Computed values

PBEsol run on Ag1 Cu1 Fr2 O4 [#38] finished: B0 = 31 GPa
PBEsol run on Ba3 Lu2 O7 [#139] finished: B0 = 104 GPa
PBEsol run on LaY3Te4F4 [P2/m] finished: B0 = 59 GPa
HSE06 run on Bi1 Br1 Mg1 S2 [#12] finished: B0 = 36 GPa